Compound & Symmetry & System & Method & Result \\
\hline
Sc-Zr-Cu compound ScZr$_{3}$Cu$_{4}$ & No. 123 & - & DFT (PBEsol) & electronic DOS in a window of about ±0.2 eV centered on the Fermi energy 1.159 states/eV per atom; Voigt–Reuss–Hill shear modulus 31.68 GPa; VRH Young's modulus 87.37 GPa; second-order elastic constant C$_{11}$ 139.2 GPa; second-order elastic constant C$_{12}$ 107.6 GPa; second-order elastic constant C$_{13}$ 110.6 GPa \\
tantalum molybdenum selenide TaMoSe$_{4}$ & No. 6 & freestanding sheet, 2 layers thick & r2SCAN+D3(BJ) & electronic DOS in a window of about ±0.2 eV centered on the Fermi energy 0.493 states/eV per atom \\